DFT results

Crystal; Method; Remark; Result
a-(ZrO2)0.895(Ta2O5)0.105; r2SCAN+rVV10; a learned potential made the glass; "harmonic heat capacity at 100 K 0.159 J/g·K; harmonic heat capacity at 150 K 0.249 J/g·K; harmonic heat capacity at 200 K 0.320 J/g·K; harmonic heat capacity at 250 K 0.372 J/g·K; harmonic heat capacity at 300 K 0.410 J/g·K; harmonic heat capacity at 400 K 0.459 J/g·K"
a-(Al2O3)0.754(TiO2)0.246; r2SCAN+rVV10; a learned potential made the glass; "harmonic heat capacity at 100 K 0.214 J/g·K; harmonic heat capacity at 150 K 0.385 J/g·K; harmonic heat capacity at 200 K 0.538 J/g·K; harmonic heat capacity at 250 K 0.663 J/g·K; harmonic heat capacity at 300 K 0.761 J/g·K; harmonic heat capacity at 400 K 0.895 J/g·K"
a-(HfO2)0.56(SiO2)0.297(La2O3)0.143; r2SCAN+rVV10; a learned potential made the glass; "harmonic heat capacity at 500 K 0.392 J/g·K; harmonic heat capacity at 600 K 0.407 J/g·K"
a-ZrO2–SiO2 (70 mol% ZrO2, 30 mol% SiO2); r2SCAN+rVV10; a learned potential made the glass; "harmonic heat capacity at 100 K 0.192 J/g·K; harmonic heat capacity at 150 K 0.302 J/g·K; harmonic heat capacity at 200 K 0.389 J/g·K; harmonic heat capacity at 250 K 0.456 J/g·K; harmonic heat capacity at 300 K 0.506 J/g·K; harmonic heat capacity at 400 K 0.575 J/g·K"